Simulation summary

formula	theory	remark	result
CuSe2(101) [Pnnm] contact to PbTiO3(100) [Pm-3m]	r2SCAN+rVV10 with HSE06 band edges	this method failed a lab check: a barrier's change between two metals on one substrate	φBn 1.70 eV; φBp 1.00 eV
Im-3m Nb(100) on Fm-3m SrO(100)	r2SCAN+rVV10	-	shortest distance across the interface 2.23 Å; interfacial dipole shift 3.10 eV
Pnma TiSi(001) on F-43m ZnS(110)	r2SCAN+rVV10	-	shortest distance across the interface 2.21 Å; interfacial dipole shift -0.718 eV
LaOBr(001) [P4/nmm]/BaZrO3(100) [Pm-3m] interface	r2SCAN+rVV10	-	work of separation (WoS) 0.488 J/m²; shortest distance across the interface 2.98 Å; interfacial dipole shift -0.628 eV
RbCaF3(100) [Pm-3m]/KCl(100) [Fm-3m] interface	r2SCAN+rVV10	-	work of separation (WoS) 0.685 J/m²; shortest distance across the interface 2.72 Å; interfacial dipole shift -1.07 eV
P-62m TaN(10-11) on R-3m CdCN2(01-12)	r2SCAN+rVV10	-	shortest distance across the interface 2.09 Å; interfacial dipole shift 0.196 eV
2D heterostructure MoSe2/Mo0.25W0.75Te2	HSE06 with r2SCAN's spin-orbit shift	-	calculated energy gap of Mo0.25W0.75Te2 1.22 eV; calculated energy gap of MoSe2 1.79 eV
Mg(0001) [P6_3/mmc]/Pd2Si(11-21) [P-62m] interface	r2SCAN+rVV10	-	work of separation (WoS) 2.32 J/m²; shortest distance across the interface 2.51 Å; ΔΦ (Mg relative to Pd2Si) -1.21 eV
P213 CoSi(110) on P42/nmc ZrO2(100)	r2SCAN+rVV10	-	shortest distance across the interface 1.68 Å; interfacial dipole shift 2.49 eV
Pm-3m KMgF3(100) on Fm-3m CaO(100)	r2SCAN+rVV10 with HSE06 band edges	-	valence-band edge of KMgF3 above that of CaO -3.94 eV; conduction-band edge of KMgF3 above that of CaO 0.545 eV
RuB2(110) [Pmmn]/ZnS(100) [F-43m] interface	r2SCAN+rVV10	this method failed a lab check: work of separation	work of separation (WoS) 1.51 J/m²
BaCu2O2(100) [I4_1/amd]/SrCu2O2(100) [I4_1/amd] heterojunction	r2SCAN+rVV10 with HSE06 band edges	-	valence-band edge of BaCu2O2 above that of SrCu2O2 0.0803 eV; conduction-band edge of BaCu2O2 above that of SrCu2O2 -0.429 eV
Fm-3m BaF2(110) on P2/c InTaO4(110)	r2SCAN+rVV10 with HSE06 band edges	-	valence-band edge of BaF2 above that of InTaO4 -1.65 eV; conduction-band edge of BaF2 above that of InTaO4 1.83 eV
La3TaO7(001) [Cmcm]/LaAlO3(10-14) [R-3c] interface	r2SCAN+rVV10	-	work of separation (WoS) 1.82 J/m²; shortest distance across the interface 1.86 Å; interfacial dipole shift -0.180 eV
Ta3Al2C(100) [P4_132]/CdAs2O6(10-10) [P-31m] interface	r2SCAN+rVV10	-	shortest distance across the interface 1.78 Å; interfacial dipole shift -2.22 eV
Ga(111) [Cmce]/In4Sn3O12(100) [P-1] interface	r2SCAN+rVV10	-	shortest distance across the interface 1.90 Å; interfacial dipole shift -0.283 eV